Calculated properties

B2GP-PLYP-D3(BJ)//ωB97X-D3(BJ) gives the gas-phase dissociative ionization e⁻ + Zr(NHtBu)(OMe)3 → Zr(OMe)3⁺ + NHtBu + 2 e⁻ (remark: not checked against measurements) a thermochemical threshold at 0 K of 9.89 eV.
rev-vdW-DF2 predicts that the reaction cyclo[C(O)CCHCHCHCH]* → cyclo[C(O)CCCHCHCH]* + H* on Ir(100) (remark: this method missed its lab check) has a forward activation barrier from the adsorbed reactant of 0.56 eV.
r²SCAN-D4//ωB97X-D3(BJ) gives the gas-phase protolysis Ni(CH2CHCH2)Cp + HN(CH3)2 → Ni(N(CH3)2)Cp + CH3CHCH2 (remark: the same calculation in ωB97M-V missed its lab check on activation energies) a 298 K activation enthalpy for the triplet channel measured from the separated-reactant asymptote of 93.2 kJ/mol.
HSE06 hybrid DFT gives Fe replacing Cd in ordered Mg0.75Cd0.25Te [P-43m, No. 215] (chemically ordered alloy) (remark: spin-orbit coupling matters here, and is left out; less sure for a partly filled d or f shell; the host's gap may be too narrow; this method missed its lab check) a (0/+) defect level above the top of the valence band of 0.21 eV, a donor ionization energy (0/+) of 2.55 eV, an acceptor ionization energy (-/0) of 2.59 eV and a (-/0) defect level below the bottom of the conduction band of 0.16 eV.
RPBE//rev-vdW-DF2 predicts that SiH4* → SiH3* + H* on the Si-terminated NiSi2(111) surface with 7.8 CO/nm² preadsorbed (slab cell with a surface area of 1.15 nm²) (remark: the surface itself rearranges; the layer rearranges into a lower form than its reference; an adsorbed state may be short-lived; the layer has a lower arrangement that the search missed; counts from the reactant's rearranged layer; the top may be too high, as its layer is in a higher form than the reactant's; the layer is metastable; only an estimate, as no saddle converged; the reactant is unbound in this method, so this means little) has a forward activation barrier from the adsorbed reactant of 0.83 eV.
HSE06 ΔSCF on r²SCAN geometries gives an O atom (neighbours Ga at 1.81 Å (which has 4 O), Ga at 1.82 Å (4 O), Zn at 2.07 Å (4 O); 3.41 Å from the defect) at an O vacancy (charge 0; the missing O was bonded to 2 Ga and 1 Zn; nearest metals Ga at 1.2 Å, Ga at 1.6 Å, Zn at 2.5 Å, Ga at 3.1 Å and Ga at 3.3 Å) in amorphous Ga-Zn oxide (Ga:Zn = 5:1) (remark: not checked against measurements; a learned potential made the glass) an O 1s core-level binding energy shift relative to the O average in the defect-free film of -0.38 eV.
HSE06 hybrid DFT gives Mn on Zr's site in PbZrO3 [Pbam] (remark: not converged with the cell's size; less sure for a partly filled d or f shell; the carriers may be the host's own; a charge may not be stable; the host's gap is unsure; this method missed its lab check) a (0/3+) defect level above the top of the valence band of 0.33 eV and a (0/3+) defect level below the bottom of the conduction band of 3.59 eV.
PBEsol ΔSCF on r²SCAN+rVV10 geometries predicts that an O atom (bonded to N and Si of the surface) of reacted atomic O (turned into H2NO (with NH2 from the slab, on Si)) on NH2-terminated α-cristobalite SiO2(101) (4.9 NH2/nm²) (surface concentration Γ = 0.61 nm⁻²) (remark: not checked against measurements; one of several forms of this termination; the surface is metastable, as it has a lower form; other products may be lower) has a ΔEB(O 1s) relative to O bound to 2 H in H2O(g) of -2.67 eV.
r²SCAN+rVV10 gives the band of the antisymmetric N-H stretch of hydrogen-bonded NH2 bonded to Si (one mode per cell) at the reacting site after the step N-H* + SiMe3(NMe2) → N-SiMe3* + HNMe2 on β-Si3N4(10-10) functionalized with NH2 at 4.5/nm² and NH at 4.5/nm² (1.3 nm² per periodic cell) (remark: not checked against measurements; the product may have lower forms) an infrared intensity per cell for polarization perpendicular to the surface of 8.0 km/mol.
r²SCAN on HSE06 geometries gives W replacing Zr in monoclinic zirconia [P21/c, No. 14] (charge +1, spin 1/2, about C1 symmetry, nucleus: W with 7 O at 1.91 to 2.24 Å, part of the defect and with the most spin) (remark: transition-metal guests' couplings missed their lab check; the orbital term is left out, and may be large; the isotropic part lacks core polarization; in a test radical the isotropic part was over 25% off the all-electron value) an anisotropic ¹⁸³W hyperfine coupling constant b (A∥ = a + 2b) of 31.9 MHz.
HSE06 on r²SCAN geometries gives InAlP2 (P-4m2) with Se on 3.12% of the P sites (6.8×10²⁰ cm⁻³) (ordered alloy, periodic array of neutral dopants, at the undoped r2SCAN lattice, no spin-orbit coupling) (remark: not checked against measurements) a ΔE of the lowest split CBM level (doped minus undoped) of -0.180 eV, an unfolding weight of the lowest-energy CBM sublevel of 45 %, a doping-induced shift of the second-lowest level of the split conduction band edge of 0.014 eV and an unfolding weight of the second CBM sublevel in order of increasing energy of 50 %.
r²SCAN molecular dynamics predicts that the recoil ejection of H from the surface of Si(111), with one H on each top Si atom, then modified (added HCl: 5.2 per nm²) (kick along the outward normal to the H atom, which has 1 H-Si bond to the surface and lies 2.27 Å below the highest atom, 1.15 nm² cell at 0 K) (remark: this method missed its lab check on differences between elements' cohesive energies; from the kinematics of one elastic head-on hit from behind, so not a sputtering threshold) has an E_min for He ions to deliver the threshold recoil of 6.43 eV, an E_min for Ne ions to deliver the threshold recoil of 22.8 eV, an E_min for Ar ions to deliver the threshold recoil of 43.0 eV, an E_min for Kr ions to deliver the threshold recoil of 88.0 eV, an E_min for Xe ions to deliver the threshold recoil of 137 eV and an electron beam energy at the knock-on threshold of 1.90 keV.
harmonic transition-state theory on rev-vdW-DF2 gives the splitting of adsorbed SiIOCH3 into adsorbed SiOCH3 and one iodine adatom on the silicon-terminated (210) face of HfSi (axis lengths b < c < a) (remark: this method missed its lab check on barriers) a base-10 logarithm of the forward reaction rate constant in s⁻¹ at 200 °C of 11.6, a base-10 logarithm of the forward reaction rate constant in s⁻¹ at 300 °C of 11.8, a base-10 logarithm of the forward reaction rate constant in s⁻¹ at 400 °C of 12.0 and a log10 of the reverse reaction rate per site in s⁻¹ at unit coverages and 300 °C of 11.7.
r²SCAN with HSE06 band edges + a hydrogenic model with r²SCAN's band mass predicts that Br replacing O in tausonite (strontium titanate) (remark: the host's gap is unsure; this method missed its lab check) has a (0/+) defect level above the top of the valence band of 3.33 eV and a donor ionization energy (0/+) of 0.00 eV.
r²SCAN+rVV10//rev-vdW-DF2 predicts that CF2 on Rh(100) (remark: the same calculation in rev-vdW-DF2 missed its lab check) has a formation energy relative to HF(g), CH4(g) and H2(g) of 1.63 eV.
optB88-vdW//rev-vdW-DF2 gives N2H4* → NH2NH* + H* on Mo(110) precovered with 2.9 (CH3)3CN/nm² (slab cell with a surface area of 1.75 nm²) (remark: the same calculation in rev-vdW-DF2 missed its lab check on clean surfaces' barriers) a forward activation barrier from the adsorbed reactant of 0.55 eV and a reverse barrier referenced to the products adsorbed separately of 2.04 eV.
r²SCAN on r²SCAN+rVV10 geometries gives a surface O atom (bonded to 2 Al; accepting an H bond from F, accepting an H bond from O; level with the adsorbate-free surface's top heavy atom) beside reacted atomic F (turned into HF (with H from the slab, with no bond to the surface)) on hydroxylated (0001) surface of α-Al2O3 with a bridging OH density of 15.3 nm⁻² (surface concentration Γ = 0.73 nm⁻²) (remark: other products may be lower) a ground-state Bader charge of O of -0.98 e and a site-resolved O spin moment in the electronic ground state of 0.65 Bohr magnetons.
optB88-vdW//rev-vdW-DF2 gives the reaction N2O* → NO* + N* on Ru(0001) precovered with 1.9 (MeCp) per nm² (1.59 nm² cell) (remark: the same calculation in rev-vdW-DF2 missed its lab check on clean surfaces' barriers; the clean surface's value is doubtful; the clean surface's cell may differ in width) a transition-state energy relative to that on the clean surface, both referenced to the gas phase of -0.11 eV.
r²SCAN+rVV10 with HSE06 band edges predicts that an interstitial Ti atom in 2H-molybdenum ditelluride [P63/mmc, No. 194] (at the chemical-potential limit giving the lowest formation energy, Δμ(Ti) = -1.79 eV (elemental reference)) (remark: a lower state may be missing; not checked against measurements) has a formation energy at the VBM for charge state -2 of 4.58 eV and an E_form (EF at midgap) of 2.43 eV.
LAK ΔSCF on r²SCAN geometries gives an O atom (neighbours Ga at 1.85 Å (which has 4 O), Ga at 1.85 Å (4 O), Ga at 1.97 Å (5 O); 2.5 Å from the defect) at an O vacancy (charge 0; the missing O was bonded to 3 Ga; nearest metals Ga at 1.5 Å, Ga at 2.0 Å, Ga at 2.1 Å, In at 3.5 Å and Ga at 3.7 Å) in a-In-Ga-O (cation ratio In:Ga = 1:5) (remark: not checked against measurements; a learned potential made the glass) an O 1s core-level binding energy shift relative to the O average in the defect-free film of 0.37 eV.
DD-PBE0 predicts that Cl_O in amorphous In-Ga-Zn-O (In:Ga:Zn = 5:1:6) (in place of an O atom that had three In nearest neighbors at 2.14, 2.20 and 2.21 Å) (remark: a learned potential made the glass; not checked against measurements; one site in one model; includes a lasting rearrangement of the glass) has a Fermi level, counted upwards from the conduction band minimum, at which the ion takes two electrons and parts into a neutral O vacancy and a distant ion (charge +1) of 0.13 eV.
PBEsol on r²SCAN geometries gives Rh on Ta's site in TaSi2 [P6222] (rich limits set by the pure elements or spontaneous vacancies, ignoring other compounds) (remark: not checked against measurements) a Rh impurity formation energy in the Ta-rich limit, referenced to bulk Rh of 0.91 eV and a Rh impurity formation energy in the Si-rich limit, referenced to bulk Rh of -0.84 eV.
r2SCAN meta-GGA gives an O atom (neighbours Zn at 2.05 Å (which has 5 O), In at 2.18 Å (5 O), In at 2.25 Å (6 O), In at 2.31 Å (5 O); 3.13 Å from the defect) at an O vacancy with one H 2.0 Å away (charge 0; as H on metal; the missing O was bonded to 2 In and 2 Zn; the metals nearest to the vacant site are Zn at 1.9 Å, In at 2.0 Å, In at 2.2 Å, Zn at 3.0 Å and Zn at 3.3 Å) in a-In-Zn-O (cation ratio In:Zn = 1:2) (remark: a learned potential made the glass; it may ionize in a larger cell; this form is never the stable one in HSE06) a s-channel spin population in the atom's projector augmented-wave sphere of 0.004 electrons and a p component of the local spin magnetization in the PAW sphere of 0.039 electrons.
optB88-vdW on rev-vdW-DF2 geometries predicts that an ordered monolayer of the phosphonic acid C18H39O3P (R-PO(OH)2 → RPO3H* + ½ H2, R = octadecyl) on pristine Pd(111) (molecules packed at 3.81 per nm², 1 to a cell) (remark: this kind of calculation missed its lab check; r2SCAN+rVV10's magnetism here may be an artefact; such changes were mostly too negative; noisy by about 0.05 eV) has a ΔΦ of -1.17 eV.